DFT results

| formula | symmetry | method | result |
|---|---|---|---|
| WSiO5 | C2/c | r2SCAN + SOC | spin-orbit-induced spin splitting in the valence band 0.00 meV; k-linear spin-splitting coefficient of the valence band 0.00 eV Å; spin splitting Δ_CB 0.00 meV; spin-splitting parameter α of the conduction band 0.00 eV Å |
| MgSnB2O6 | R-3 | r2SCAN + SOC | spin-orbit-induced spin splitting in the valence band 0.00 meV; k-linear spin-splitting coefficient of the valence band 0.00 eV Å; spin splitting Δ_CB 0.00 meV; spin-splitting parameter α of the conduction band 0.00 eV Å |
| thallium tetrafluoroaluminate | I4/mcm | r2SCAN + SOC | spin-orbit-induced spin splitting in the valence band 0.00 meV; k-linear spin-splitting coefficient of the valence band 0.00 eV Å; spin splitting Δ_CB 0.00 meV; spin-splitting parameter α of the conduction band 0.00 eV Å |
| KBrO2F2 | Cmcm | r2SCAN + SOC | spin-orbit-induced spin splitting in the valence band 0.00 meV; k-linear spin-splitting coefficient of the valence band 0.00 eV Å; spin splitting Δ_CB 0.00 meV; spin-splitting parameter α of the conduction band 0.00 eV Å |
| C2H4Cl2Pt | P-1 | r2SCAN + SOC | spin-orbit-induced spin splitting in the valence band 0.00 meV; k-linear spin-splitting coefficient of the valence band 0.00 eV Å; spin splitting Δ_CB 0.00 meV; spin-splitting parameter α of the conduction band 0.00 eV Å |
| C2H6N3O4PS | Cc | r2SCAN + SOC | spin-orbit-induced spin splitting in the valence band 1 meV; spin splitting Δ_CB 0.00 meV |
| CsYC2O6 | C2/c | r2SCAN + SOC | spin-orbit-induced spin splitting in the valence band 0.00 meV; k-linear spin-splitting coefficient of the valence band 0.00 eV Å; spin splitting Δ_CB 0.00 meV; spin-splitting parameter α of the conduction band 0.00 eV Å |
| Ba2AsP | Cm | r2SCAN + SOC | spin-orbit-induced spin splitting in the valence band 0.00 meV; k-linear spin-splitting coefficient of the valence band 0.06 eV Å; spin splitting Δ_CB 1 meV |
| BaTl2P4O12 | I-4 | r2SCAN + SOC | spin-orbit-induced spin splitting in the valence band 0.00 meV; spin splitting Δ_CB 160 meV |
| calcium chromate | Cmcm | r2SCAN + SOC | spin-orbit-induced spin splitting in the valence band 0.00 meV; k-linear spin-splitting coefficient of the valence band 0.00 eV Å; spin splitting Δ_CB 0.00 meV; spin-splitting parameter α of the conduction band 0.00 eV Å |
| formic acid (CH2O2) | Pna21 | r2SCAN + SOC | spin-orbit-induced spin splitting in the valence band 7 meV; spin splitting Δ_CB 0.00 meV |
| Y4Se5S | C2/m | r2SCAN + SOC | spin-orbit-induced spin splitting in the valence band 0.00 meV; k-linear spin-splitting coefficient of the valence band 0.00 eV Å; spin splitting Δ_CB 0.00 meV; spin-splitting parameter α of the conduction band 0.00 eV Å |
| InCl | Cmcm | r2SCAN + SOC | spin-orbit-induced spin splitting in the valence band 0.00 meV; k-linear spin-splitting coefficient of the valence band 0.00 eV Å; spin splitting Δ_CB 0.00 meV; spin-splitting parameter α of the conduction band 0.00 eV Å |
| C9H9ClO | Fdd2 | r2SCAN + SOC | spin-orbit-induced spin splitting in the valence band 0.00 meV; spin splitting Δ_CB 0.00 meV |
| PaKAs2 | R-3m | r2SCAN + SOC | spin-orbit-induced spin splitting in the valence band 0.00 meV; k-linear spin-splitting coefficient of the valence band 0.00 eV Å; spin splitting Δ_CB 0.00 meV; spin-splitting parameter α of the conduction band 0.00 eV Å |
| VAg2CsO4 | I-42m | r2SCAN + SOC | spin-orbit-induced spin splitting in the valence band 0.00 meV; spin splitting Δ_CB 0.00 meV |
| InSeF | C2/m | r2SCAN + SOC | spin-orbit-induced spin splitting in the valence band 0.00 meV; k-linear spin-splitting coefficient of the valence band 0.00 eV Å; spin splitting Δ_CB 0.00 meV; spin-splitting parameter α of the conduction band 0.00 eV Å |
| ScSrLiCl6 | P-31c | r2SCAN + SOC | spin-orbit-induced spin splitting in the valence band 0.00 meV; k-linear spin-splitting coefficient of the valence band 0.00 eV Å; spin splitting Δ_CB 0.00 meV; spin-splitting parameter α of the conduction band 0.00 eV Å |
| WIn2O6 | P212121 | r2SCAN + SOC | spin-orbit-induced spin splitting in the valence band 8 meV; spin splitting Δ_CB 27 meV; spin-splitting parameter α of the conduction band 0.22 eV Å |
| C8H7F3O6PbS | P-1 | r2SCAN + SOC | spin-orbit-induced spin splitting in the valence band 0.00 meV; k-linear spin-splitting coefficient of the valence band 0.00 eV Å; spin splitting Δ_CB 0.00 meV; spin-splitting parameter α of the conduction band 0.00 eV Å |
| UCsO3F | P21/m | r2SCAN + SOC | spin-orbit-induced spin splitting in the valence band 0.00 meV; k-linear spin-splitting coefficient of the valence band 0.00 eV Å; spin splitting Δ_CB 0.00 meV; spin-splitting parameter α of the conduction band 0.00 eV Å |
| Sr2Ge3O8 | P21/c | r2SCAN + SOC | spin-orbit-induced spin splitting in the valence band 0.00 meV; k-linear spin-splitting coefficient of the valence band 0.00 eV Å; spin splitting Δ_CB 0.00 meV; spin-splitting parameter α of the conduction band 0.00 eV Å |
| barium sulfite | Pm | r2SCAN + SOC | spin-orbit-induced spin splitting in the valence band 0.00 meV; spin splitting Δ_CB 1 meV |
| Si3As4 | P-43m | r2SCAN + SOC | spin-orbit-induced spin splitting in the valence band 5 meV; spin splitting Δ_CB 0.00 meV |